Computed values

| Compound | Space group | Method | Enthalpy of formation [eV per atom] |
|---|---|---|---|
| Pb3Mg3SSe5 | No. 156 | PET-OMat-S (machine-learned potential) | -0.87 |
| RuFeCu4 | Pmmm | GGA-PBEsol | 0.24 |